At the G0W0 with spin-orbit coupling level, K2TiTeO6 in Fm-3m shows a theoretical bandgap of 3.5 eV.
According to r²SCAN, ErMgGa in #189 (remark: 4f levels left out) has a theoretical bandgap of 0.0 eV.
According to r²SCAN, RbMoO3F in #3 has a theoretical bandgap of 3.6 eV.
According to DD-r2SCANH with spin-orbit coupling, RbLaCd3Se5 in #156 has a theoretical bandgap of 2.5 eV.
At the an optimally tuned hybrid with spin-orbit coupling level, RbGeBr3 in R3m shows a theoretical bandgap of 1.8 eV. In the lab, RbGeBr3 (perovskite) shows a band gap of 2.74 eV.
At the HSE06 level, Li2TlAlS4 in #121 shows a theoretical bandgap of 2.5 eV.
At the HSE06 level, Na2TiS3 in #12 shows a theoretical bandgap of 2.0 eV.
At the r2SCAN+rVV10 level, MgHgCl3 in #71 shows a theoretical bandgap of 1.5 eV.
According to HSE06, gamma-Si3N4 in Fd-3m has a theoretical bandgap of 4.8 eV. When Si3N4 (Fd-3m) is measured, the band gap is 4.8 eV (c (cubic)).
At the rev-vdW-DF2 level, W2B2Se5S in P3m1 shows a theoretical bandgap of 1.2 eV.
According to HSE06, CH2N2 in P21 has a theoretical bandgap of 3.5 eV.
At the PBEsol level, Na2Hg3PbBi4 in #123 shows a theoretical bandgap of 0.0 eV.